Computed values

With DFT-r2SCAN, we obtain for TlBiS2(10-17) surface (R-3m, #166) a specific surface energy of 0.24 J/m2.